Within r2SCAN+rVV10, the reaction As-Se + NH3 → As-NH2 + H-Se of one molecule with one As-Se bond in amorphous As2Se3 (at one 2.46 Å bond picked for a low transition state, with the attacked As bonded to 3 Se, and the leaving Se to 2 As at an angle of 91° to the bond, with the molecule beside it, before it reacts) (remark: a learned potential made the glass) is found to have an attacked-As Bader charge of 0.50 e, a leaving Se Bader charge of -0.35 e, a Bader charge q of the N from the incoming molecule of -1.22 e and a net Bader charge on the transferring H of 0.40 e.